Simulation summary

With LDA, we obtain for Pb2SSe (P4/mmm) (remark: doubtful: it includes the strain energy of another functional's geometry) an energy relative to the Amm2 structure of -36.56 meV/atom.
With PBE, we obtain for cubic TiBaO3 (remark: doubtful: it includes the strain energy of another functional's geometry) an energy relative to the Amm2 structure of 12.94 meV/atom.
With SevenNet-l3i5 (machine-learned potential), we obtain for Zr2SrBaO6 (Cmmm) an energy relative to the Amm2 structure of -3.50 meV/atom.